Calculated properties

Cd3TeS2 [Fdd2]; G0W0 with spin-orbit coupling; computed band gap 1.82 eV
AlBeCuO3 [R-3m]; DD-r2SCANH with spin-orbit coupling; computed band gap 4.36 eV
Zr3CsSe6 [C2/m]; r²SCAN; computed band gap 0.00 eV
AlCuCa2O4 [P4/mmm]; r²SCAN; computed band gap 2.20 eV